Ta6AgAl (Pm-3) was studied in PET-OMat-S (machine-learned potential), where its volume equals 18 Å³/atom.